First-principles data

Ir(111) with one fcc-bound O atom per four top-layer Ir atoms (2×2 periodicity), C atom (in C4CrO4; bonded to O and Cr; one of 3 alike) of reacted Cr(CO)6 (split into C4CrO4 (on Ir), CO2 (with O from the slab, with no bond to the surface) and CO (on Ir)), coverage 0.98 per nm² by r2SCAN+rVV10 (remark: other products may be lower) → d_C-O 1.15 angstrom, d_C-Cr 1.84 angstrom, vertical position with respect to the top non-H surface atom prior to adsorption 2.0 angstrom
monoclinic HfO2 (P21/c), Sc on Hf's site next to Zr on Hf's site, charge 0, spin 1/2, about C1 symmetry by HSE → total hafnium spin population -0.03 electrons, total oxygen spin population 1.04 electrons, total scandium spin population -0.01 electrons, total zirconium spin population 0.00 electrons